Calculated properties

Within DD-PBE0 on HSE06 geometries, a complex of a N interstitial and a Ge atom occupying an Al lattice site in AlN (charge state -1, total spin 1/2, point group approx. Cs) (remark: this charge is never the stable one) is found to have a total net spin on aluminum atoms of 0.17 electrons, a total net spin on germanium atoms of 0.31 electrons and a total net spin on nitrogen atoms of 0.52 electrons.